Computed values

DFT-r2SCAN predicts that ScNbN2 (I41/amd) has a shear elastic modulus of 174 GPa and a tensile modulus of 430 GPa.